Computed values

r²SCAN+rVV10 predicts that body-centered cubic Mo(110) on a tetragonal Pd4Se(100) substrate, coincidence cell 4 has a d_min (film–substrate) of 2.55 Å.
r²SCAN+rVV10 predicts that Fm-3m Cu(110) on P4/ncc Sr3SiO5(101), fit 2 has a d_min (film–substrate) of 1.93 Å and a potential step due to the interface dipole of 1.78 eV.
r²SCAN with HSE06 band edges gives Al3Pt on amorphous ZrO2 (remark: a learned potential made the glass; doubtful) a Schottky barrier to the valence band of 4.26 eV.
r²SCAN+rVV10 predicts that orthorhombic Ni2Si(101) on an orthorhombic KAuO2(011) substrate (remark: this method failed a lab check: work of separation) has a work of separation per unit area of 1.99 J/m2.
r²SCAN+rVV10 predicts that C-type Gd2O3(110) on a cubic Si(110) substrate has a work of separation per unit area of 2.07 J/m2, a d_min (film–substrate) of 1.70 Å and a potential step due to the interface dipole of -3.39 eV.
r²SCAN+rVV10 gives orthorhombic Mo2C(101) on a hexagonal MoTe2(0001) substrate (remark: this method failed a lab check: work of separation) a work of separation per unit area of 1.52 J/m2.
r²SCAN+rVV10 gives cubic ErSb(100) on a NaCl-type LiH(100) substrate (remark: this method failed a lab check: work of separation) a work of separation per unit area of 0.527 J/m2.
r²SCAN+rVV10 with HSE06 band edges predicts that layered hexagonal MgMoN2(0001)/tetragonal CuGaSe2(103) has a valence-band offset (film minus the substrate) of 0.722 eV and a conduction-band offset (film minus the substrate) of 0.637 eV.